{"formula": "ferroelectric orthorhombic (Pca2_1) HfO2(001) sandwiched between RhAl(110) electrodes under short-circuit conditions", "case": "8 cation planes thick, CsCl-type RhAl strained to fit the film, abrupt single-domain model, polarization counted from cubic fluorite, at the interface that the polarization points away from", "xc": "r²SCAN+rVV10", "remark": "not checked against measurements", "areal density of contacts from the film's Hf to the electrode's Rh [per nm²]": 8.9, "shortest length of contacts from the film's Hf to the electrode's Rh [Å]": 2.92, "mean length of contacts from the film's Hf to the electrode's Rh [Å]": 3.20, "areal density of contacts from the film's Hf to the electrode's Al [per nm²]": 7.6, "shortest length of contacts from the film's Hf to the electrode's Al [Å]": 2.94, "mean length of contacts from the film's Hf to the electrode's Al [Å]": 3.15}
{"formula": "ferroelectric orthorhombic (Pca2_1) Hf0.5Zr0.5O2(111) sandwiched between short-circuited Rh(111) electrodes", "case": "8 cation planes thick, ordered alloy, fcc Rh strained to fit the film, abrupt single-domain model, polarization counted from cubic fluorite, at the interface that the polarization points toward", "xc": "r²SCAN+rVV10", "remark": "not checked against measurements", "areal density of contacts from the film's Hf to the electrode's Rh [per nm²]": 13.3, "shortest length of contacts from the film's Hf to the electrode's Rh [Å]": 2.91, "mean length of contacts from the film's Hf to the electrode's Rh [Å]": 3.24}